Calculated properties

V₄WTa₅ [P4/mmm]
functional: MACE-MPA-0 (machine-learned potential)
remark: without LO-TO splitting
top zone-centre optical mode: 198 cm^-1